reaction WBr5(g) + 5/2 H2(g) → W(s) + 5 HBr(g)
functional: ωB97M(2) with measured sublimation enthalpies
remark: the same calculation in ωB97M-V missed its lab check
reaction enthalpy at 298 K: 0.66 eV

bimolecular gas-phase exchange Co(CH<sub>2</sub>CHCH<sub>2</sub>)(CO)<sub>3</sub> + BCl<sub>3</sub> → CoCl(CO)<sub>3</sub> + BCl<sub>2</sub>CH<sub>2</sub>CHCH<sub>2</sub>
functional: PBE0-D3(BJ) on a saddle from the learned potential OrbMol-v2
remark: not checked against measurements; DFT didn't confirm this saddle
transition-state electronic energy relative to the separated reactants (triplet path): 93.0 kJ/mol

α-cristobalite SiO<sub>2</sub>(101) slab terminated by 2.4 Me3SiO and 2.4 OH groups per nm² of surface, O atom (in O2S; bonded to S, and to Si of the surface) of reacted SO2 (turned into CH3O2S (with CH3 from the slab, on Si)), coverage 0.61 per nm²
functional: PBEsol ΔSCF on r2SCAN+rVV10 geometries
remark: its lab check passed, but had no case like this; one of several forms of this termination; other products may be lower
core-level O 1s binding energy (from the vacuum level of the adsorbate-free surface, calibrated to one measured line): 537.01 eV
core-level O 1s binding-energy shift (relative to the substrate's own line): -0.21 eV

cubic platinum [No. 225], self-supporting film (orientation (111), thickness 1.13 nm), 5 atomic layers, with 7.5 H atoms/nm² adsorbed in an ordered layer on the top face
functional: r2SCAN on rescaled PBEsol geometries
density of states at the Fermi level (per atom of the conductor): 2.27 states/(eV atom)

bond-breaking step CH<sub>3</sub>OH* → CH<sub>3</sub>* + OH* on Mo(321) with a pre-adsorbed PhEt layer of 1.2 nm⁻², 1.67 nm² cell, PhEt: ethylbenzene
functional: rev-vdW-DF2
remark: this method missed its lab check on clean surfaces' barriers
activation barrier from the adsorbed reactant: 0.78 eV
reverse activation barrier from the separately adsorbed products: 3.15 eV

ferroelectric Pca2_1 Hf<sub>0.5</sub>Zr<sub>0.5</sub>O<sub>2</sub>(111) film sandwiched between Ru(0001) electrodes under short-circuit conditions, 6 cation planes thick, ordered alloy, hcp Ru strained to fit the film, abrupt single-domain model, polarization counted from cubic fluorite, with Zn in place of all the outermost cations and 1 O removed for each outermost cation at its top interface, polarized away from the top interface, planes counted from the interface that the polarization points away from
functional: r2SCAN+rVV10
remark: not checked against measurements
mean cation Bader charge in cation plane 1: 1.10 e
mean cation Bader charge in cation plane 2: 2.67 e
mean cation Bader charge in cation plane 3: 2.68 e
mean cation Bader charge in cation plane 4: 2.68 e
mean cation Bader charge in cation plane 5: 2.68 e
mean cation Bader charge in cation plane 6: 2.55 e

alpha-quartz germanium dioxide [No. 152], sulfur replacing oxygen (SO), charge +1, spin 1/2, about C1 symmetry, nucleus: O with 2 Ge at 1.74 to 1.75 Å, 3.39 Å from the atom with the most spin
functional: HSE06
remark: a lower, rearranged state exists
principal ¹⁷O hyperfine value (smallest in size): -2.65 MHz
principal ¹⁷O hyperfine value (middle in size): -2.70 MHz
principal ¹⁷O hyperfine value (largest in size): -8.24 MHz
core-polarization part of the isotropic ¹⁷O hyperfine coupling: 1.31 MHz

Ag at the coincidence interface of Cu(111) with two sheets of 2H-MoS2, one solute atom per 1.04 nm², matched at 19:12 surface cells, rotated by 6.6°, MoS2 strained by -0.2% and -0.2%
functional: rev-vdW-DF2
remark: not checked against measurements; an idealized interface, with no sites tried inside the MoS2
segregation energy from a substitutional site in bulk Cu (negative if bound) (most stable site): -0.23 eV

anatase titanium dioxide, nitrogen–nitrogen defect pair (NO–NO), charge -1, spin 1/2, about C1 symmetry, nucleus: Ti with 5 O at 1.92 to 2.00 Å and 1 N at 1.97 Å, 1.97 Å from the atom with the most spin
functional: r2SCAN on HSE06 geometries
remark: this charge is never the stable one
net spin on the atom (in its Voronoi cell): -0.017 electrons

BN [F-43m], C on N's site next to C on N's site, charge +1, spin 1/2, about C2v symmetry, nucleus: N with 4 B at 1.51 to 1.59 Å, 2.74 Å from the atom with the most spin, mean of 4 alike
functional: r2SCAN on HSE06 geometries
remark: in a test radical the isotropic part was over 25% off the all-electron value
isotropic ¹⁴N hyperfine coupling a: 1.73 MHz
axial ¹⁴N hyperfine coupling b (A∥ = a + 2b): 1.22 MHz

vapor-phase conversion of WH(O)2Cl and BH3 into WH2(O)2 and BH2Cl by exchange of ligands
functional: CCSD(T)//ωB97X-D3(BJ)
remark: not checked against measurements
reaction enthalpy at 298 K: 56.4 kJ/mol

amorphous In-Ga-Zn-O (In:Ga:Zn = 2:3:1), Ga atom (bonded to 4 O at 1.82 to 1.84 Å), defect-free, quenched sample 6
functional: r²SCAN
remark: such values missed their lab check; a learned potential made the glass
quadrupole coupling C_Q of ⁷¹Ga: 18.8 MHz
field-gradient asymmetry η: 0.33

an O vacancy with added 2 H near the interface of Al2O3 on GaN(0001), 1.1 Å into the amorphous Al2O3 from interface 1, the Ga face, (0001), of GaN against Al2O3
functional: r²SCAN
remark: one site in one model; includes a wider rearrangement of the stack; a lower structure may be missing; the passivant doesn't stay bonded at the defect; not checked against measurements
binding energy (positive if bound) relative to 2 free H atoms (Fermi level at the VBM of GaN): 5.58 eV

reaction HfCpCl3* → Hf(cyclo[CCHCHCHCH])Cl3* + H* on Si-terminated HfSi(210) (axes b < c < a)
functional: harmonic transition-state theory on r2SCAN+rVV10//rev-vdW-DF2
remark: the same calculation in rev-vdW-DF2 missed its lab check on barriers; the barrier may be too low, as DFT didn't follow the whole path
log10 of the forward rate constant in s⁻¹ (200 °C): 5.2
log10 of the forward rate constant in s⁻¹ (300 °C): 6.6
log10 of the forward rate constant in s⁻¹ (400 °C): 7.6
log10 of the reaction probability per collision from the gas (300 °C): 0.0

monoclinic HfO<sub>2</sub>(-111) surface, hydroxylated to 2.3 terminal OH nm⁻² and 2.3 bridging OH nm⁻², with 2.3 H<sub>2</sub>O nm⁻², reaction O-H* + GaMe3 → O-GaMe2* + CH4 (first ligand exchange), 1.31 nm² cell
functional: rev-vdW-DF2//r2SCAN+rVV10
remark: not checked against measurements; other bonds change too
adsorption energy before reaction (negative if bound): -0.78 eV

N(ads) on Ru(10-15) with an existing NH coverage of 8.9 nm⁻², 1.35 nm² cell
functional: rev-vdW-DF2
remark: this method missed its lab check on clean surfaces; the layer rearranges into a higher form than its reference, and a lower one may exist
formation energy (against NH3(g) and H2(g)): 0.69 eV
change in adsorption energy from the clean surface (positive if weaker): 0.99 eV

HZO [No. 7], yttrium replacing zirconium (YZr), net spin 1 μB at charge 0 and 0 μB at charge -1
functional: r²SCAN
remark: the same atoms are lower as another defect; from an extrapolated curve; such values missed their lab check
relaxation energy (charge 0, from the geometry of charge -1): 0.71 eV
Huang Rhys factor (charge 0, from the geometry of charge -1): 23

the reaction Rh(EtCp)(chd)* + H* → Rh(chd)* + EtCpH* on Rh(111) precovered with 10.2 H per nm², 1.57 nm² cell, EtCpH: 1-ethylcyclopentadiene, chd: 1,3-cyclohexadiene
functional: r2SCAN+rVV10//rev-vdW-DF2
remark: the same calculation in rev-vdW-DF2 missed its lab check on clean surfaces' barriers; the path may rise further; only an estimate, as no saddle converged; the slab's lower magnetic state isn't used
activation barrier from the separately adsorbed reactants: 0.95 eV

reaction Ir(MeCp)(chd)* → Ir(MeCp)* + chd* on Ir(211) precovered with 1.6 (MeCp) per nm², 1.82 nm² cell, chd: 1,3-cyclohexadiene
functional: harmonic transition-state theory on optB88-vdW//rev-vdW-DF2
remark: the same calculation in rev-vdW-DF2 missed its lab check on clean surfaces' barriers; an adsorbate's ring lies on the surface, and has nearly left its metal; may be too fast, as any rise to the separated fragments isn't counted
log10 of the forward rate constant in s⁻¹ (200 °C): 1.4
log10 of the forward rate constant in s⁻¹ (300 °C): 3.6
log10 of the forward rate constant in s⁻¹ (400 °C): 5.1

reaction Al(CH3CH(CH2)CH3)3(g) + RuCp2(g) → RuAl(s) + 2 CpH(g) + 3 CH3C(CH2)CH3(g) + 1/2 H2(g)
functional: RPBE//rev-vdW-DF2
remark: this method missed its lab check, putting depositions too far uphill
electronic reaction energy: 0.14 eV

TiO<sub>2</sub>-ended tetragonal SrTiO<sub>3</sub>(001) after HF adsorption at 7.4 per nm² on the bare surface, 1.21 nm² cell
functional: HSE06//r2SCAN+rVV10
remark: a rebuilt layer, which a real surface needn't reach
highest occupied level of the slab's upper half (relative to vacuum): -7.19 eV
lowest unoccupied level of the slab's upper half (relative to vacuum): -3.65 eV

zinc blende ZnTe, chlorine replacing tellurium (ClTe), charge +1, C3v symmetry
functional: RPBE at r2SCAN's lattice
mean distance from Cl to 3 Zn neighbours (for the defect's Cl, 64-site cell, one k-point): 2.646 Å

bare hexagonal La2O3(0001), band of the antisymmetric C-H stretch of CH3 bonded to Si (the lower in wavenumber of 2 such; 5 modes per cell) at the reacting site after the step SiMe3(NMe2) → SiMe3* + NMe2*, 1.2 nm² cell
functional: rev-vdW-DF2
remark: the product may have lower forms
mean length of the stretching bonds: 1.105 Å

amorphous In-Ga-Zn oxide (In:Ga:Zn = 5:1:3), In atom (bonded to 5 O and 1 H; to 6 O without the defect; 2.04 Å from the defect) at an O vacancy holding one H (charge +1; as H on metal; the missing O was bonded to 4 In; nearest metals In at 2.0 Å, In at 2.0 Å, In at 2.3 Å, In at 3.6 Å and In at 3.6 Å)
functional: r²SCAN
remark: such values missed their lab check, which had only other elements; a learned potential made the glass
quadrupole coupling C_Q of ¹¹⁵In: -173 MHz
field-gradient asymmetry η: 0.70